Simulation summary

Formula, System, Functional, Remark, "Si 2p3/2 core-level binding energy (CLBE, from the surface's pre-adsorption vacuum level, aligned to one measured peak) [eV]", Si 2p3/2 relative binding energy (substrate line set to zero) [eV]
adsorbate-free Si(100) with buckled Si-Si dimers in a p(2×2) arrangement, "surface Si atom (bonded to 3 Si, and to C and Al of the adsorbate; 0.4 Å below the adsorbate-free surface's top heavy atom) beside intact adsorbed AlHMe2, coverage 0.85 per nm²", PBEsol ΔSCF on r2SCAN+rVV10 geometries, "its lab check passed, but had no case like this; at best metastable, as a reacted form is lower", 105.07, 0.73
"hydroxylated α-cristobalite SiO2(101) (single silanols, 4.9 OH/nm²)", "Si atom (in a molecule with no bond to the surface; bonded to 3 O and C) of intact adsorbed SiPh(OMe)3, coverage 0.61 per nm²", PBEsol ΔSCF on r2SCAN+rVV10 geometries, "its lab check passed, but had no case like this", 107.90, -0.50